Computed values

Calculations on Sc₂Ge₂Te₅ (space group P3̄m1) with r2SCAN yield a volumetric mass density of 5.49 g/cc, an E_hull (compound itself excluded from the hull) of 79 meV per atom and an E_coh of 3.77 eV/atom.
Calculations on NaNd₂FeO₆ (space group P2₁/c) (element: O, u: Fe 1) with r2SCAN+U with 1 eV on Fe yield an energy to create one oxygen vacancy on a crystal facet of 0.43 eV.